Calculated properties

1. monoclinic ordered CoGe<sub>0.5</sub>Si<sub>0.5</sub> (No. 12): DFT (PBEsol) electronic density of states near the Fermi level (within about 0.2 eV) 0.504 states/eV per atom
2. β-gold monoselenide, (010)-oriented surface, 7.5 Å film: DFT (PBEsol) specific surface energy 0.89 J/m2